* NaCl-type LaP, -1.2% biaxial strain in the (001) plane: RPBE (remark: without LO-TO splitting) highest phonon wavenumber at q = 0 (without LO–TO splitting) 166 cm⁻¹
* Ga1 In1 N4 Sc1 Y1 (space group No. 10): PET-OMat-S (machine-learned potential) (remark: without LO-TO splitting) highest phonon wavenumber at q = 0 (without LO–TO splitting) 607 cm⁻¹
* C6 Ge1 Si3 (space group No. 8): GFN1-xTB (tight binding) (remark: doubtful: it relaxed to a cell whose proportions differ from the given one's by over 8%; without LO-TO splitting) highest phonon wavenumber at q = 0 (without LO–TO splitting) 1111 cm⁻¹
* Al3 As3 Bi1 Ga1 (space group No. 160): PET-MAD-S 1.6+D3(BJ) (machine-learned potential) (remark: without LO-TO splitting) highest phonon wavenumber at q = 0 (without LO–TO splitting) 379 cm⁻¹
* tetragonal perovskite PbTiO3: PET-OMAD-S (machine-learned potential) (remark: doubtful: it relaxed to a cell whose proportions differ from the given one's by over 8%; without LO-TO splitting) highest phonon wavenumber at q = 0 (without LO–TO splitting) 640 cm⁻¹ [measured: highest zone-centre phonon = 794 cm⁻¹ (tetragonal, single crystal, A1(LO3) mode, Raman)]
* C1 Hf2 N1 Ti4 (space group No. 164): PET-OMat-S (machine-learned potential) (remark: without LO-TO splitting) highest phonon wavenumber at q = 0 (without LO–TO splitting) 633 cm⁻¹
* N2 V1 Zr1 (space group No. 59): PET-OMat-S (machine-learned potential) (remark: without LO-TO splitting) highest phonon wavenumber at q = 0 (without LO–TO splitting) 555 cm⁻¹
* K1 Li2 Na1 Se2 (space group No. 99), +1% biaxial strain in the (001) plane: DFT (PBE) (remark: without LO-TO splitting) highest phonon wavenumber at q = 0 (without LO–TO splitting) 374 cm⁻¹
* Hf1 O8 Sn1 Zr2 (space group No. 121): PET-OMat-S (machine-learned potential) (remark: without LO-TO splitting) highest phonon wavenumber at q = 0 (without LO–TO splitting) 682 cm⁻¹
* dhcp Al: DFT (PBE) (remark: without LO-TO splitting) highest phonon wavenumber at q = 0 (without LO–TO splitting) 314 cm⁻¹
* Nb1 P2 Ta1 (space group No. 44): PET-MAD-S 1.6+D3(BJ) (machine-learned potential) (remark: without LO-TO splitting) highest phonon wavenumber at q = 0 (without LO–TO splitting) 374 cm⁻¹
* YSc2N3 (space group I4/mmm), +2.4% biaxial strain in the (001) plane, other dimensions held: rev-vdW-DF2 (remark: without LO-TO splitting) highest phonon wavenumber at q = 0 (without LO–TO splitting) 570 cm⁻¹